DFT results

Compound  Space group  System  Functional  Remark  Result
rocksalt indium arsenide  -  -3% uniaxial strain along [110]  r2SCAN+D3(BJ)  doubtful  strain energy per atom 6.382 meV atom⁻¹
Ag2CdGeS4  I-4, no. 82  +2.25% biaxial strain in the (001) plane, other dimensions held  PBEsol+D3(BJ)  -  strain energy per atom 9.571 meV atom⁻¹; mean in-plane stress σ_∥ (positive = tensile) 3.052 GPa
Mg2SnGeN4  Pmn21, no. 31  -1% uniaxial strain along [100]  DFT (r2SCAN)  -  strain energy per atom 1.009 meV atom⁻¹; uniaxial stress σ (positive in tension) -2.551 GPa
HgGa4Sb4Te  R3m, no. 160  +2% uniaxial strain along [11-20], other dimensions held  DFT (r2SCAN)  -  strain energy per atom 3.266 meV atom⁻¹; uniaxial stress σ (positive in tension) 1.699 GPa
K2Li4LaAcAs4  C2/m  +0.5% biaxial strain in the (001) plane  DFT (PBEsol)  -  strain energy per atom 0.259 meV atom⁻¹; mean in-plane stress σ_∥ (positive = tensile) 0.333 GPa
NaAg3HfS4  P-43m, no. 215  +1.12% shear strain between [001] and [110]  optB88-vdW  -  strain energy per atom -0.528 meV atom⁻¹; shearing stress 0.085 GPa
Pb2Cd2SSe3  Pm  +1.2% shear strain between [001] and [010]  DFT (r2SCAN)  -  strain energy per atom 0.252 meV atom⁻¹; shearing stress 0.265 GPa
NiAs-type magnesium selenide  -  +3% biaxial strain in the (0001) plane, other dimensions held  DFT (r2SCAN)  -  strain energy per atom 18.06 meV atom⁻¹; mean in-plane stress σ_∥ (positive = tensile) 4.469 GPa